First-principles data

Compound, Symmetry, System, Method, Result
LiNCO, Cm, -, DFT (PBE), direction-averaged optical dielectric constant 2.484; static refractive index n(0) averaged over directions 1.576
bcc indium metal, -, "Ag substitutional, 1 in 32", MACE-MPA-0 (machine-learned potential), substitution energy E_sub 0.21 eV
Pd2SrAs2, "P2/m, #10", "Pt replacing Pd, 1 in 12", PET-OMAD-S (machine-learned potential), substitution energy E_sub 0.21 eV
BiSb, R3m, "(11-20) surface, 8.9 Å film", DFT (PBEsol), average nearest-neighbor distance 2.978 Å; film thickness t from the outermost nuclear positions 7.072 Å; minimum atomic pair distance r_min 2.973 Å